With optB88-vdW, we obtain for a neutral Sn interstitial in TiSn2TaSe8 (space group C2/m) (24-atom cell, from the pure elements) (remark: doubtful: it includes the strain energy of another functional's geometry) an energy of formation of 1.34 eV.